Calculated properties

| compound | theory | remark | harmonic free energy of adsorption at 10 Pa (200 °C) [eV] | harmonic free energy of adsorption at 10 Pa (300 °C) [eV] | harmonic free energy of adsorption at 10 Pa (400 °C) [eV] |
|---|---|---|---|---|---|
| cyclo-CH(CH₂CH₃)CH₂CH₂CH₂CH₂ adsorbed on Ru(101̄5) | rev-vdW-DF2 | this method missed its lab check on binding energies | 0.18 | 0.45 | 0.71 |
| BH₃_ads on iridium (111) | rev-vdW-DF2 | this method missed its lab check on binding energies | -1.65 | -1.40 | -1.15 |
| AlBr_ads on molybdenum (110) | rev-vdW-DF2 | this method missed its lab check on binding energies; some starts fell apart, so it may be short-lived | -1.54 | -1.30 | -1.07 |
| HN(CH3)2 adsorbed on Mo/Si-terminated tetragonal MoSi2(110) | rev-vdW-DF2 | this method missed its lab check on binding energies | -0.05 | 0.20 | 0.46 |
| Al(CH3)2F adsorbed on Rh(211) | r2SCAN+rVV10//rev-vdW-DF2 | the same calculation in rev-vdW-DF2 missed its lab check on binding energies; some starts fell apart, so it may be short-lived; the slab's lower magnetic state isn't used | -1.46 | -1.19 | -0.93 |
| SiCl3I adsorbed on Si/Ti-terminated C54-TiSi2(131) (axes a < b < c) | optB88-vdW//rev-vdW-DF2 | the same calculation in rev-vdW-DF2 missed its lab check on binding energies; an adsorbate has partly split; some starts fell apart, so it may be short-lived | -1.15 | -0.90 | -0.66 |
| N₂_ads on copper (111) | rev-vdW-DF2 | this method missed its lab check on binding energies | 0.78 | 0.95 | 1.11 |